crystal & space group & case & theory & remark & result \\
\hline
ZnHgSeTe & #115 & indium substitutional on zinc (next to 4 Te), 1 out of 8 & hybrid DFT (HSE06) & - & theoretical largest E$_g$ near the Fermi energy 0.552 eV; theoretical energy separation between the highest filled and lowest empty states 0.000 eV \\
KTlCdSiS4 & I222 & - & DFT (r2SCAN) & - & volume 24.5 Å3/atom \\
Co$_2$FeW & #123 & molybdenum substitutional on tungsten, 1 out of 8 & MS-PBEl & - & density of states N(E) averaged over approximately E$_F$ ± 0.4 eV 0.649 states/eV per atom \\
PbPdF$_6$ & #166 & (11$\bar{2}$0) facet, t$_{film}$ = 11.0 Å & DFT (PBEsol) & - & surface energy σ 0.14 J/m2 \\
Ag$_5$Au$_5$Ba$_2$ & #47 & - & DFT (r2SCAN) & - & formation energy per atom -0.39 eV atom⁻¹ \\
NiRuSrSi$_2$ & #119 & (100) facet, t$_{film}$ = 8.0 Å & HISS+SOC & doubtful: it includes the strain energy of another functional's geometry & surface energy σ 1.45 J/m2 \\
Bi$_3$ScS$_6$ & #11 & (010) facet, t$_{film}$ = 7.7 Å & BLYP & - & theoretical electronic band gap 1.26 eV \\
Co$_2$La$_2$Ge$_2$N & #12 & (010) facet, t$_{film}$ = 3.9 Å & DFT (r2SCAN) & - & density of states N(E) averaged over approximately E$_F$ ± 0.2 eV 0.684 states/eV per atom \\
Sn$_2$CdPb$_3$Te$_6$ & #6 & neutral tin vacancy (site 1 of 2), 24-atom supercell, elemental reference states & DFT (r2SCAN) & - & E$_f$ 0.86 eV \\
SnBa$_3$Cl$_2$ & - & slab cut parallel to the (010) plane, film thickness ~10 Å, plane indexed on the ordered lattice, Pb replacing the outermost Ba atoms & hybrid DFT (HSE06) & - & theoretical electronic band gap 0.00 eV \\
NbWS2Te2 & - & Cl substituting for S (next to 2 Nb and 1 W) in a sheet, 1 in 12 & r2SCAN+SOC & doubtful: the cells may differ in a second way, such as a distortion that only some of them made, so their differences needn't come from the stated change & vacuum work function 4.97 eV \\
GaB$_2$P$_3$ & #8 & tin substitutional on phosphorus (site 2 of 6), 1 out of 12 & hybrid DFT (HSE06) & doubtful: it includes the strain energy of another functional's geometry & substitution energy 2.67 eV \\
SnTiS$_4$ & #14 & - & PET-OMAD-S (machine-learned potential) & - & formation energy per atom -0.70 eV atom⁻¹ \\
sphalerite-type CdTe & - & hafnium substitutional on cadmium, 1 out of 16 & PET-OMat-S (machine-learned potential) & - & substitution energy 1.02 eV \\
Li2Mg2BiAs & P-4m2 & - & hybrid DFT (HSE06) & - & theoretical largest E$_g$ near the Fermi energy 1.152 eV; theoretical energy separation between the highest filled and lowest empty states 1.152 eV \\
W$_2$Ta$_2$S$_7$Se & #8 & nanosheet, 1L & HSE06+D3(BJ) & doubtful: it includes the strain energy of another functional's geometry & formation energy per atom -0.95 eV atom⁻¹ \\
CoSrAsO$_6$ & #149 & (11$\bar{2}$0) facet, t$_{film}$ = 4.9 Å & GAM & - & E$_{vac}$ − E$_{CBM}$ 6.23 eV \\
NiBF$_5$ & #15 & sulfur substitutional on fluorine (site 1 of 3), 1 out of 20 & DFT (PBEsol) & not the ground state & substitution energy 3.74 eV \\
RhTa & #51 & tungsten substitutional on tantalum (site 1 of 2), 1 out of 12 & r2SCAN+SOC & - & density of states N(E) averaged over approximately E$_F$ ± 0.4 eV 0.750 states/eV per atom \\
Cd$_2$Pb$_2$S$_3$Te & #8 & (010) facet, t$_{film}$ = 10.2 Å & GAM & - & VBM depth below vacuum 4.78 eV \\
AgNa$_2$CsO$_2$ & #69 & - & MACE-MPA-0+D3(BJ) (machine-learned potential) & - & volume 18.8 Å3/atom \\
Fe$_2$Zn$_{25}$Se$_{27}$ & #119 & pair arrangement: intermediate & DFT (PBEsol) & doubtful: the cells may differ in a second way, such as a distortion that only some of them made, so their differences needn't come from the stated change & pairwise interaction energy ΔE$_{int}$ (positive = repulsive) -0.043 eV \\
SnNb$_3$Hf$_3$Si & #148 & - & MACE-MPA-0 (machine-learned potential) & - & formation energy per atom -0.27 eV atom⁻¹ \\
NiRb$_3$O$_2$ & - & slab cut parallel to the (100) plane, roughly 9 Å in thickness, outermost Rb sites occupied by Cs & optB88-vdW & - & net magnetic moment μ 0.17 μB per atom \\